Crystal & Functional & Remark & Result \\
\hline
Lu3Si5 on Si(110), with segregated Au & r2SCAN meta-GGA & - & γ$_{int}$ 0.55 J m-2 \\
SiC(110) [F$\bar{4}$3m] contacted by orthorhombic V$_3$B$_4$(001) & r2SCAN+rVV10 with HSE06 band edges & this method failed a lab check: a barrier's change between two metals on one substrate & n-type Schottky barrier height 0.60 eV; p-type Schottky barrier height 1.63 eV \\
orthorhombic LaOS(111) contacted by cubic MgAu(100) & r2SCAN+rVV10 with HSE06 band edges & this method failed a lab check: a barrier's change between two metals on one substrate & n-type Schottky barrier height 1.04 eV; p-type Schottky barrier height 1.48 eV \\
tetragonal Ti$_5$Se$_4$(100) on top of tetragonal InGaP$_2$(100) [zincblende (110)] & r2SCAN+rVV10 & - & shortest nearest-neighbour distance across the interface 2.53 Å; interface dipole Δ -1.00 eV \\
RuGa on 6H-SiC(000-1) & r2SCAN with HSE06 band edges & this method failed its lab check & n-type Schottky barrier height 1.66 eV; p-type Schottky barrier height 1.25 eV \\
orthorhombic Tl$_2$BeF$_4$(100) on top of cubic MgAl$_2$O$_4$(111) & r2SCAN+rVV10 & - & W$_{sep}$ 2.16 J m-2; shortest nearest-neighbour distance across the interface 1.85 Å; interface dipole Δ 1.13 eV \\
hexagonal CdBr$_2$(0001) [4H polytype] contacted by cubic Cr(100) & r2SCAN+rVV10 with HSE06 band edges & this method failed a lab check: a barrier's change between two metals on one substrate & n-type Schottky barrier height 0.32 eV; p-type Schottky barrier height 3.57 eV \\
B-type pentoxide-type Nb$_2$O$_5$(111)–W(110) interface & r2SCAN+rVV10 with HSE06 band edges & - & n-type Schottky barrier height 0.42 eV \\